DFT results

gas-phase ion-pair formation e⁻ + Si(OMe)2(OEt) → Si(OMe)2⁺ + OEt⁻ + e⁻ | ωB97M-V//ωB97X-D3(BJ) (remark: not checked against measurements) | 0 K thermochemical threshold energy 9.63 eV
the gas-phase dissociative electron attachment e⁻ + WSCl3 → WSCl2⁻ + Cl | ωB97M-V//ωB97X-D3(BJ) (remark: not checked against measurements; a ground state's spin is unsure) | 0 K thermochemical threshold energy 1.66 eV